| Formula | Symmetry | Case | Theory | DOS near E_F (about ±0.4 eV) [states/eV per atom] |
|---|---|---|---|---|
| Y₈Sb₃Te₄S | R3̄m, #166 | Ge substitutional on Sb (GeSb), 1 in 6 | PBEsol | 0.401 |
| Ga₆VTi₅ | Immm, #71 | - | r2SCAN+D3(BJ)-ATM | 0.596 |